Calculated properties

According to PBE+SOC, MoSeTe [P6$_{3}$mc] has an electron effective mass of 0.50 m_e. According to DFT-PBE, Y$_{2}$ReO$_{5}$ [P4/n] has an electron effective mass of 0.90 m_e. At the DFT-PBE level, NaLiClBr [R3m] (-0.75% uniaxial strain along [0001]) shows an electron effective mass of 0.39 m_e. At the mBJ level, Ga$_{3}$InAlN$_{5}$ [Cm] shows an electron effective mass of 0.32 m_e. At the revPBE level, CsKF$_{2}$ [P4/mmm] shows an electron effective mass of 0.49 m_e. At the r2SCAN+rVV10 level, SnSb$_{2}$O$_{6}$ [R3] (+1.5% uniaxial strain along [11-20]) shows an electron effective mass of 1.18 m_e. According to DFT-r2SCAN, HfSiO$_{4}$ [I4$_{1}$/amd] (remark: doubtful) has an electron effective mass of 4.52 m_e. According to DFT-PBEsol, In$_{7}$P$_{5}$As$_{2}$ [R3m] (-2.4% uniaxial strain along [0001]) (remark: doubtful: the gap is so narrow that the bands may be inverted) has an electron effective mass of 0.02 m_e.